Computed values

NbZrSiGe (Pmm2) was studied in DFT-LDA, where its energy of formation equals -0.50 eV/atom.